Simulation summary

β-Si3N4, P substituting for Si neighboring a vacancy on the N sublattice, charge +1, spin 1/2, on the N site with 3 Si at a mean 1.74 Å, about C1 symmetry, nucleus: N with 3 Si at 1.72 to 1.74 Å, 4.48 Å from the atom with the most spin; r2SCAN on HSE06 geometries (remark: this charge is never the stable one; in a test radical the isotropic part was over 25% off the all-electron value); a_iso(¹⁴N) 15.8 MHz; nitrogen-14 anisotropic hyperfine parameter (A∥ − a)/2 3.35 MHz